B2Fe7Sc3 (R-3m), (0001) facet / r2SCAN meta-GGA / specific surface energy 2.36 J m⁻²
AsKZn (P6_3/mmc), (11-22) facet / r2SCAN meta-GGA / specific surface energy 0.53 J m⁻²
AlB3Fe10 (Fm-3m), (110) facet / r2SCAN meta-GGA / specific surface energy 2.39 J m⁻²
Fe11Rh5 (P4/mmm), (210) facet / r2SCAN meta-GGA / specific surface energy 2.55 J m⁻²
FLiN8Si4Sr4 (P4nc), (101) facet / r2SCAN meta-GGA (remark: may be polar) / specific surface energy 1.55 J m⁻²
Ge2Si2Ti5 (Cmce), (100) facet / r2SCAN meta-GGA / specific surface energy 1.42 J m⁻²
Ge3TaTi4 (P-31m), (0001) facet / r2SCAN meta-GGA / specific surface energy 1.86 J m⁻²
Ta3In (Pm-3n), (211) surface / r2SCAN meta-GGA / specific surface energy 2.01 J m⁻²
YInTe3 (R3m), (0001) surface / r2SCAN+rVV10 (remark: may be polar) / specific surface energy 0.24 J m⁻²
Al10CdO16 (R3m), (10-11) facet / r2SCAN meta-GGA / specific surface energy 1.54 J m⁻²
Al3Pd3PtSi (R3), (01-12) facet / r2SCAN meta-GGA / specific surface energy 1.58 J m⁻²
AlN3Zr4 (P6_3/mmc), (10-13) facet / r2SCAN meta-GGA / specific surface energy 2.08 J m⁻²
Sn5Se7 (C2/m), (001) surface / DFT (PBEsol) / specific surface energy 0.15 J m⁻²
LaMoO5 (P2_1/c), (010) facet / r2SCAN meta-GGA / specific surface energy 0.37 J m⁻²
FeNi14Ti (P4/mmm), (101) facet / r2SCAN meta-GGA / specific surface energy 2.18 J m⁻²
Ag2Mg10Y (Fmmm), (001) facet / r2SCAN meta-GGA / specific surface energy 0.86 J m⁻²
BaMgTe2 (Pnma), (001) facet / r2SCAN meta-GGA / specific surface energy 0.44 J m⁻²
wulfenite (PbMoO4) (I41/a), (001) surface / r2SCAN meta-GGA / specific surface energy 0.32 J m⁻²
Al3NiTi2 (P4/mmm), (001) facet, nonmagnetic calculation / r2SCAN meta-GGA / specific surface energy 2.35 J m⁻²
O6Ta2Ti (P-1), (010) facet / r2SCAN meta-GGA / specific surface energy 1.34 J m⁻²
Ba2O5Ti2 (P4/mmm), (211) facet / r2SCAN meta-GGA / specific surface energy 0.95 J m⁻²
Bi4O7 (P-1), (1-10) surface / r2SCAN meta-GGA / specific surface energy 0.58 J m⁻²
B2IrRu2 (P4/mbm), (111) facet / r2SCAN meta-GGA / specific surface energy 2.22 J m⁻²
Ti2Si (I4/mcm), (321) surface / DFT (PBEsol) / specific surface energy 2.59 J m⁻²